DFT results

r2SCAN+rVV10 predicts that La6C2N [C2/m] has a maximum ρλ over the transport axes of 41.2 ×10⁻¹⁶ Ω m² and a spin polarization of the current of -9 %.
r2SCAN+rVV10 gives F6Hg3PaSe2 [C2/m, monoclinic] a V/N of 19.3 Å³/atom.
DFT-r2SCAN gives Al9Rh3Sc2 [C2/c, monoclinic] an enthalpy of formation of -0.86 eV per atom.
DFT-r2SCAN gives half-Heusler HfPdSn [F-43m] an enthalpy of formation of -0.77 eV per atom.
DFT-HSE06 predicts that O6SrWZr [P-31c, trigonal] has a calculated direct band gap of 5.14 eV, a bandgap calculated with spin–orbit coupling (SOC) of 5.00 eV and a calculated minimum direct band gap with spin-orbit coupling of 5.05 eV.
r2SCAN+rVV10 shifted to the HSE06 gap predicts that PRbSe3 [P3_121, trigonal] has an ordinary index no at 589 nm (E ⊥ c) of 2.65 and a refractive index for 589 nm light polarised parallel to the c-axis of 2.61.
r2SCAN shifted to the HSE06 gap+SOC gives Sc2Te3 [P2_1/m, monoclinic] a n(589 nm, E ⊥ ab) of 3.73, a refractive index at 589 nm for light polarized along b of 3.89 and an index of refraction for a-polarized light (589 nm) of 3.84.
r2SCAN+rVV10 predicts that Cd2HgS3 [Cc, monoclinic] has a pressure coefficient of the band gap dE_g/dP of 30.4 meV/GPa, a calculated band gap volume deformation potential of -1.91 eV, a calculated volume deformation potential of the minimum direct band gap of -1.91 eV and an inverse volume compressibility of 62.7 GPa.
DFT-r2SCAN predicts that NiOs3Sc2 [R-3m, rhombohedral] has a Fermi-level DOS including spin-orbit effects of 0.50 per eV per atom and a cohesive energy including spin-orbit coupling of 6.45 eV per atom.
r2SCAN+rVV10 gives EuK2P2S7 [C2, monoclinic] an intraband plasma frequency of 0.47 eV, an RMS Fermi velocity of 0.84 ×10⁵ m/s, a ρ0 × λ of 246 ×10⁻¹⁶ Ω m², a smallest principal plasma frequency of 0.15 eV, a maximum plasma frequency of 0.63 eV and a figure of merit ρλ along the optimal transport axis of 141 ×10⁻¹⁶ Ω m².
DFT-r2SCAN predicts that Ba2BiFeO5 [Cmc2_1, orthorhombic] has a T_MFA of 525 K, a Weiss constant θ of -521 K, a total magnon bandwidth W_mag of 57 meV and a highest magnon speed of 31 km s⁻¹.
DFT-r2SCAN gives double perovskite CaIrO6Sr2 a magnitude of CQ(Ca) of 0.381 MHz and a highest ν_NQR(Ca) of 0.075 MHz.
r2SCAN+U predicts that CuMgO12P4 [C2/c, monoclinic] has a VBM offset between the two spin channels of 0.26 eV and an onset of opposite-spin states above the bottom of the conduction band of 3.37 eV.
DFT-r2SCAN predicts that Mg3ScZn8 [P3m1, trigonal] has an average partial charge on scandium by Bader partitioning of 1.44 e, an average partial charge on magnesium by Bader partitioning of 1.55 e and an average partial charge on zinc by Bader partitioning of -0.76 e.
r2SCAN+rVV10 shifted to the HSE06 gap predicts that ReSbO2F8 [P21/c] has a principal refractive index at 589 nm (axis close to the bc-plane normal) of 1.65, a principal refractive index at 589 nm (axis inclined 3° to c) of 1.69 and a refractive index at 589 nm for light polarized along b of 1.77.
r2SCAN+rVV10 predicts that Au4Br3Cl [Cmm2, orthorhombic] has a conduction-band effective mass along b of 0.74 mₑ, a conduction-band effective mass along a of 0.75 mₑ and a me*[001] of 0.89 mₑ.